Calculated properties

With DFT (PBEsol), we obtain for CuAsN2 [I-42d] a bulk modulus of 168 GPa. Calculations on CuZrP2 [P4/nmm] with MACE-MPA-0 (machine-learned potential) yield a bulk modulus of 141 GPa. Calculations on HfTiNbN3 [I4mm] with SevenNet-0 (machine-learned potential) yield a bulk modulus of 304 GPa. With DFT-LDA, we obtain for Bi3O4Br [P4/mmm] a bulk modulus of 76 GPa. Calculations on Hf2VIrO8 [Cmm2] with PET-MAD-S 1.6 (machine-learned potential) yield a bulk modulus of 225 GPa. Calculations on In3BP4 [Pmm2] with PET-OMAD-S (machine-learned potential) yield a bulk modulus of 76 GPa. With DFT (PBEsol), we obtain for Pt5AlSi [P4/mmm] a bulk modulus of 242 GPa. Calculations on La4Y2O9 [P-3m1] with MACE-MPA-0 (machine-learned potential) yield a bulk modulus of 114 GPa. With MACE-MPA-0+D3(BJ) (machine-learned potential), we obtain for Sn5PbSiO8 [Imm2] a bulk modulus of 30 GPa. With DFT (PBEsol), we obtain for In2GaAl2P5 [I-4m2] a bulk modulus of 78 GPa. With PET-OMat-S (machine-learned potential), we obtain for CrHfAs2 [P-3m1] a bulk modulus of 103 GPa. Calculations on ZrMoSe3Te [P3m1] with rVV10 yield a bulk modulus of 42 GPa. With PET-OMAD-S (machine-learned potential), we obtain for Sc3AgIr2 [P-3m1] a bulk modulus of 137 GPa. Calculations on RbRhS2 [R-3m] with SevenNet-0 (machine-learned potential) yield a bulk modulus of 54 GPa. With DFT (PBEsol), we obtain for Rb2Na2HgP2 [R-3m] a bulk modulus of 18 GPa. With DFT (PBEsol), we obtain for Ca2PtH4 [I4/mmm] a bulk modulus of 59 GPa. With MACE-MPA-0 (machine-learned potential), we obtain for CdHgSTe [R3m] a bulk modulus of 39 GPa. Calculations on Tl2Ga3P3S3 [Pm] with DFT (PBEsol) yield a bulk modulus of 44 GPa. Calculations on Tl2HSI [P4mm] with PET-OMat-S (machine-learned potential) yield a bulk modulus of 10 GPa. Calculations on PdPt2As2 [R-3m] with hybrid DFT (HSE06) yield a bulk modulus of 152 GPa. With PET-OMAD-S (machine-learned potential), we obtain for Ag2S [P212121] a bulk modulus of 91 GPa. Calculations on K2TeSe3 [Cc] with DFT (PBEsol) yield a bulk modulus of 14 GPa. Calculations on FrCsPb2F6 [Fm-3m] with DFT (PBEsol) yield a bulk modulus of 45 GPa. With PET-OMat-S (machine-learned potential), we obtain for KTiF2Cl2 [P4/mmm] a bulk modulus of 45 GPa.